PBE gives the +1.5% strained Si surface made up of Cl-Si-Si-H dimers a strain and crowding energy E<sub>strain</sub>+crowding of 0.04 eV per dimer and an ionization potential (IP) of 5.25 eV. PBE gives the La<sub>2</sub>As (112) surface in I4/mmm a work function of 2.78 eV. r2SCAN gives ZnBaO<sub>2</sub> in P3<sub>1</sub>21 a magnetic moment per atom of 0.00 μB/atom. r2SCAN predicts that Pd<sub>2</sub>PuSi<sub>2</sub> in I4/mmm has a formation energy from the elements of -0.84 eV per atom.